[HSE06 on r²SCAN geometries] amorphous In-Ga-Zn oxide (In:Ga:Zn = 1:3:6), H atom (neighbours Zn at 1.68 Å (which has 4 O), Zn at 1.80 Å (3 O); nearest O at 2.28 and 2.40 Å; H at 1.286 Å) at two interstitial H from a split H2 (charge 0; as one H on metal and a hydroxyl; the metals nearest to either H are Zn at 1.7 Å, Zn at 1.8 Å, Ga at 2.3 Å, Zn at 2.5 Å and In at 2.7 Å) (remark: such values missed their lab check, which had only other elements; a learned potential made the glass; the sign means little, as η is near 1): ²H NMR quadrupolar coupling parameter C_Q = -0.050 MHz, EFG asymmetry parameter η = 0.89